Simulation summary

When an O atom (bonded to C, and to Si of the surface; O-C 1.33 Å, O-surface Si 1.71 Å; one of 2 alike) of intact adsorbed dicobalt hexacarbonyl tert-butylacetylene on clean (0001) surface of β-Si$_{3}$N$_{4}$ (coverage 0.67 × 10¹⁴ cm⁻²) is calculated with r2SCAN ΔSCF on r2SCAN+rVV10 geometries (remark: not checked against measurements; the surface is metastable, as it has a lower form; partly dissociated, with a bond stretched by over 18%; at best metastable, as a reacted form is lower; a bond of the surface opens), the initial-state part of the O 1s shift (relative to O bonded to C in gaseous CCTBA) is -0.77 eV.

We ran harmonic transition-state theory on optB88-vdW//rev-vdW-DF2 on the reaction Rh(acac)(cod)* → Rh(cyclo[CCH2CH2CHCHCH2CH2CH])(acac)* + H* on Rh(211) precovered with 7.3 CO per nm² (1.78 nm² cell, acac: acetylacetonate, cod: 1,5-cyclooctadiene) (remark: the same calculation in rev-vdW-DF2 missed its lab check on clean surfaces' barriers; may be too fast, as any rise to the separated fragments isn't counted) and found that its log10 of the forward rate constant in s⁻¹ at 200 °C is 4.0, its log10 of the forward rate constant in s⁻¹ at 300 °C is 5.4, its log10 of the forward rate constant in s⁻¹ at 400 °C is 6.5 and its common logarithm of the reaction probability per surface collision from the gas phase at 300 °C, layer blocking not included is 0.0.

When a freestanding NW (wire axis ∥ [111], D = 2.41 nm) of aluminum (Al) in Fm$\bar{3}$m (199 atoms per unit cell) is calculated with RPBE on rescaled r2SCAN geometries (remark: not checked against measurements), the energy per atom relative to the bulk crystal at 0 K is 0.156 eV per atom and the effective surface energy γ$_{eff}$ at 0 K (excess energy per nominal area) is 0.91 J m-2.

When an As atom (bonded to 3 H, and to Co of the surface) of intact adsorbed AsH3 on bare Co(0001) surface (coverage 1.19 × 10¹⁴ cm⁻²) is calculated with PBEsol ΔSCF on r2SCAN+rVV10 geometries (remark: its lab check passed, but had no case like this; its calibration, in a metal, may not carry over; at best metastable, as a reacted form is lower), the As 3d5/2 core-level binding energy (CLBE, Fermi-level reference, aligned to one measured peak) is 42.35 eV.

We ran DFT (r2SCAN) on an O atom (bonded to 1 Ga and 3 Zn; 2.69 Å from the defect) at an O vacancy (charge 0; the missing O was bonded to 1 In, 1 Ga and 2 Zn; nearest metals In at 1.7 Å, Zn at 1.9 Å, Zn at 2.2 Å, Ga at 2.6 Å and In at 3.6 Å) in amorphous indium gallium zinc oxide with an atomic ratio of In:Ga:Zn = 3:2:1 (remark: not checked against measurements; a learned potential made the glass; includes a lasting rearrangement of the glass; with the core hole its sign may differ) and found that its initial-state O 1s core-level binding energy shift relative to the O average in the defect-free film is 0.28 eV and its change in the atom's initial-state O 1s binding energy on introducing the defect is 0.29 eV.

When the decomposition Al(CH$_{3}$)$_{2}$I* → Al(CH$_{3}$)I* + CH$_{3}$* on CuAl(001) in its η2 phase (Al/Cu-terminated, axes b < c < a) is calculated with harmonic transition-state theory on optB88-vdW//rev-vdW-DF2 (remark: the same calculation in rev-vdW-DF2 missed its lab check on barriers), the log10 of the forward rate constant in s⁻¹ at 200 °C is 11.2, the log10 of the forward rate constant in s⁻¹ at 300 °C is 11.5, the log10 of the forward rate constant in s⁻¹ at 400 °C is 11.8, the log10 k$_{b}$ (s⁻¹ per site, unit coverages) at 300 °C is 9.2 and the log10 of the probability of reaction per surface impingement from the gas at 300 °C is 0.0.

We ran CCSD(T)//ωB97X-D3(BJ) on the gas-phase dissociation VH(NHMe)3 → V(NHMe)3 + H (remark: not checked against measurements; some of this molecule's thresholds have a large triples correction) and found that its ΔE$_{diss}$(0 K) is 2.59 eV.

We ran r2SCAN+rVV10 on the band of the symmetric Si-Cl stretch of Cl bonded to Si (one mode per cell) at the reacting site after the step O-H* + Si(nPr)Cl3 → O-SiCl3* + C3H8 on hydroxylated (101) face of α-cristobalite SiO$_{2}$ with 4.9 OH nm⁻² present as single silanols (1.6 nm² supercell) (remark: such values missed their lab check in r2SCAN+rVV10; the product may have lower forms; less sure, as it couples to atoms that were held) and found that its harmonic frequency ω is 456 1/cm and its harmonic band position after H → D exchange is 456 1/cm.

When an ordered monolayer of the thiol C6H5F9S (R-SH → RS* + H*, R = 1H,1H,2H,2H-perfluorohexyl, H* on a surface anion) on clean (001) surface of monoclinic HfO$_{2}$ is calculated with BEEF-vdW on rev-vdW-DF2 geometries (remark: not checked against measurements; the surface may rebuild to a lower form; a small difference, which magnifies errors; at one density or more, includes a rearrangement of the surface), the energy change per molecule added on taking the packing density from 1.90 to 2.53 per nm² (negative if energy is released) is -1.4 eV.

When a Cl atom (bonded to Si) of intact adsorbed Si(nPr)Cl3 on bare W(110) surface (coverage 0.88 × 10¹⁴ cm⁻²) is calculated with PBEsol ΔSCF on r2SCAN+rVV10 geometries (remark: its lab check passed, but had no case like this; at best metastable, as a reacted form is lower; a charge-transfer final state, so the main line may lie higher), the Cl 2p3/2 core-level binding energy (CLBE, Fermi-level reference, aligned to one measured peak) is 200.51 eV.

When a Si-on-Hf antisite defect neighboring a Ti-on-Hf substitution in hafnium orthosilicate (HfSiO$_{4}$) in I4$_{1}$/amd (charge +1, spin 1/2, about C1 symmetry, nucleus: O with 1 Si at 1.68 Å and 1 Hf at 2.16 Å, with the most spin) is calculated with hybrid DFT (HSE06), the l = 1 component of the spin population in the atom's PAW sphere is 0.634 electrons.

When a near-interface Ge dangling-bond defect backed by one Ge and two Si at SiO$_{2}$ on relaxed Si$_{0.5}$Ge$_{0.5}$(001) (1.4 Å into the Si0.5Ge0.5 from interface 1, total charge 0, reaction: Ge-Cl + H2O → Ge-OH + HCl) is calculated with HISS (remark: one path at one site in one model; not checked against measurements), the reactant-state energy measured from the neutral passivated site and a gas-phase H$_{2}$O molecule at infinite separation is 0.22 eV and the final-state energy relative to the isolated neutral passivated site and gas-phase H$_{2}$O is 1.01 eV.

When Cd-substituted 4H-SiC (P63mc, 6.25% of Si atoms replaced, dopant density 3.0×10²¹ cm⁻³) (periodic neutral impurity centers of 3m symmetry, hexagonal site with a first shell of 4 C, pristine r2SCAN lattice vectors, non-SOC calculation) is calculated with DFT (r2SCAN) (remark: not checked against measurements; another form is close in energy, and other methods may prefer it; the conduction band edge is ill-defined), the doping-induced energy shift of the lowest sublevel of the split minority-spin conduction band minimum is -0.011 eV, the spectral weight of the lowest level of the split conduction band edge (minority spin) is 21 %, the minority-spin CB edge shift (doped − undoped), second-lowest split level is 0.186 eV, the minority-spin spectral weight of the second-lowest level of the split conduction band edge is 24 %, the minority-spin ΔE$_{CB}$ of the third-lowest split conduction band edge level on doping is 0.584 eV and the minority-spin spectral weight of the third-lowest split conduction-band-edge level is 32 %.

When an In atom (bonded to 5 O; to 6 O without the defect; 3.78 Å from the defect) at an O vacancy holding one H (charge -1; as H on metal; the missing O was bonded to 1 In and 2 Zn; nearest metals Zn at 1.8 Å, In at 2.4 Å, Zn at 2.4 Å, In at 3.4 Å and Zn at 3.7 Å) in a-In-Zn-O (cation ratio In:Zn = 1:1) is calculated with HSE06 on r2SCAN geometries (remark: such values missed their lab check, which had only other elements; a learned potential made the glass; it may ionize in a larger cell; metals trap two of the electrons, and in HSE06 such forms are almost never as stable as charge +1), the C_Q(¹¹⁵In) is 198 MHz.

When an ordered monolayer of the thiol C18H38S (R-SH → RS* + H*, R = octadecyl, H* on a surface anion) on pristine α-Al$_{2}$O$_{3}$(0001) (3.41 molecules/nm², 2 per cell) is calculated with rev-vdW-DF2 (remark: this kind of calculation missed its lab check; such tilts were far too large), the average tail tilt angle from the surface normal is 54 degrees.

When a near-interface Ga dangling bond with three As back-bonds at HfO$_{2}$/GaAs(110) (1.0 Å into the GaAs from interface 2, the lower (110) face of GaAs against HfO2, total charge 0, reaction: Ga• + NH3 → Ga-NH2 + H) is calculated with r2SCAN + transition-state theory with a kT/h prefactor (remark: one path at one site in one model; the released atom ends up bonded, not free; not checked against measurements), the log10 k$_{r}$ (s⁻¹, ZPE-corrected, T = 125 °C) is 1.7 and the log10 k$_{r}$ (s⁻¹, ZPE-corrected, T = 400 °C) is 6.5.

We ran r2SCAN with half a core hole on an O atom (of a hydroxyl; neighbours Ga at 1.88 Å (which has 4 O), Zn at 1.99 Å (4 O); H at 0.989 Å; 0.99 Å from the defect) at interstitial H (charge +1; as a hydroxyl; nearest metals Ga at 2.4 Å, Zn at 2.4 Å, Zn at 2.4 Å, Zn at 2.7 Å and Zn at 2.9 Å) in amorphous Ga-Zn oxide (Ga:Zn = 1:2) (1 eV broadening, energy scale calibrated to ZnO's measured peak) (remark: not checked against measurements; a learned potential made the glass; includes a lasting rearrangement of the glass) and found that its O K-edge XANES peak height (absolute cross section, peak 1 of 3) is 0.62 Mb, its O K-edge XAS intensity at the top of peak 2 of 3 (as a cross section) is 1.48 Mb and its photoabsorption cross-section σ at the 3rd of 3 O K-edge peaks is 1.55 Mb.

We ran r2SCAN+rVV10 on a slab model of the orthorhombic Pca21 Hf$_{0.5}$Zr$_{0.5}$O$_{2}$ (111) surface (free-standing, 10 cation layers) (c as the polar axis, Hf and Zr alternating plane by plane, 45 Å² slab cell with 1 × (F replacing O on its negative face plus F⁻ added on its positive face)) (remark: not checked against measurements) and found that its interplanar spacing of cation planes 1 and 2, indexed from the surface the polarization points toward is 2.954 Å, its interplanar spacing of cation planes 2 and 3, indexed from the surface the polarization points toward is 2.943 Å, its interplanar spacing of cation planes 3 and 4, indexed from the surface the polarization points toward is 2.946 Å, its interplanar spacing of cation planes 4 and 5, indexed from the surface the polarization points toward is 2.947 Å, its interplanar spacing of cation planes 5 and 6, indexed from the surface the polarization points toward is 2.947 Å and its interplanar spacing of cation planes 6 and 7, indexed from the surface the polarization points toward is 2.948 Å.

When Hf(NH$_{2}$)Br$_{4}$* → Hf(NH)Br$_{4}$* + H* on Hf/N-terminated HfN(100) is calculated with optB88-vdW//rev-vdW-DF2 (remark: this method puts whole depositions too far uphill), the surface reaction energy ΔE, each adsorbate in its own cell is -0.36 eV.

We ran r2SCAN on HSE06 geometries on a Hf-on-Y substitution neighboring a Hf-on-Y substitution in cubic yttrium(III) oxide in Ia$\bar{3}$ (charge -1, spin 1/2, on the Y site with 6 O at a mean 2.28 Å and the Y site with 6 O at a mean 2.28 Å, about C1 symmetry, nucleus: Hf with 5 O at 2.07 to 2.26 Å, part of the defect, 3.88 Å from the atom with the most spin) and found that its Voronoi spin population of the atom is 0.004 electrons.

When an O-on-F substitution neighboring a F vacancy in fluorite calcium fluoride (most favourable atomic arrangement for each defect charge) is calculated with hybrid DFT (HSE06) (remark: not checked against measurements), the relaxation volume in charge state -1 with the Fermi level at the valence band maximum is 6.4 Å3 and the V$_{rel}$ (q = -1, E$_{F}$ = CBM) is -5.8 Å3.

We ran DFT (r2SCAN) on interstitial Li at the C core of the 90° Shockley partial in SiC in F-43m (Burgers vector 1/6⟨112⟩, line along ⟨110⟩, glide plane (111), core structure: glide set, with the double-period reconstruction, one defect per 12.3 Å of line) (remark: this method missed its lab check in Si) and found that its E$_{b}$ to the dislocation (E$_{b}$ > 0 attractive), E$_{F}$ − E$_{VBM}$ = 0.52 eV is 0.88 eV and its E$_{b}$ to the dislocation (E$_{b}$ > 0 attractive), E$_{F}$ − E$_{VBM}$ = 1.72 eV is 0.88 eV.

We ran PBEsol on HSE06 geometries on an Ir-on-Al substitution in 2H-aluminum nitride (charge +1, spin 1/2, about C1 symmetry, nucleus: N with 3 Al at 1.87 to 1.92 Å and 1 Ir at 1.97 Å, 1.97 Å from the atom with the most spin) (remark: the sign means little, as η is near 1) and found that its quadrupolar coupling constant C$_{Q}$ for nitrogen-14 is 1.64 MHz.

We ran DFT (r2SCAN) on W substituting for Sc at the Σ11 (113)[1-10] symmetric tilt grain boundary in L12 Al3Sc (substituting for Sc 1.5 Å from the boundary plane, one solute atom per 1.11 nm²) (remark: not checked against measurements) and found that its solute binding energy relative to a substitutional site in bulk Al$_{3}$Sc, negative if bound is -0.88 eV.